Computed values

We ran DFT (r2SCAN) on Mg on B's site next to O on N's site in h-BN (space group P63/mmc) (at the measured lattice, charge 0) (remark: such values missed their lab check, which had only other elements) and found that its initial-state B 1s BE shift vs. pristine bulk (one atom, 2.1 Å from defect center) is 0.94 eV, its initial-state B 1s BE shift vs. pristine bulk (one atom, 2.2 Å from defect center) is 0.94 eV, its average change in boron 1s binding energy from its perfect-crystal value for 2 atoms 2.6 Å from the defect center (initial-state approximation) is -0.81 eV, its initial-state B 1s BE shift vs. pristine bulk (one atom, 3.0 Å from defect center) is -0.97 eV, its boron 1s initial-state core-level shift (CLS) in binding energy with respect to the pristine crystal, for the one atom with the lower value among 2 inequivalent types 3.1 Å from the center of the defect is -0.95 eV and its initial-state B 1s core-level binding energy shift relative to the pristine crystal for an atom 3.1 Å from the defect center (higher value of 2 inequivalent site types at that distance) is 0.70 eV.